amorphous Ga-Zn-O with Ga:Zn = 2:1, Ga atom (bonded to 4 O; 2.51 Å from the defect) at interstitial H (charge -1; as a hydroxyl; nearest metals Ga at 2.5 Å, Zn at 2.5 Å, Ga at 2.5 Å, Ga at 2.7 Å and Ga at 2.8 Å)
functional: r2SCAN meta-GGA
remark: such values missed their lab check; a learned potential made the glass; metals trap two of the electrons
quadrupole coupling C_Q of ⁷¹Ga: -9.5 MHz
field-gradient asymmetry η: 0.62

amorphous In-Ga oxide (In:Ga = 1:5), Ga atom (bonded to 4 O at 1.83 to 1.88 Å) (the lower in coupling of 2 such), defect-free, quenched sample 5
functional: LAK on r2SCAN geometries
remark: such values missed their lab check; a learned potential made the glass
quadrupole coupling C_Q of ⁷¹Ga: -16.2 MHz